First-principles data

R-3m RbSmS2(0001) on I41/amd GdVO4(100) / r2SCAN+rVV10 with HSE06 band edges (remark: 4f levels left out) / valence offset (film less substrate): 3.70 eV / conduction offset (film less substrate): 2.33 eV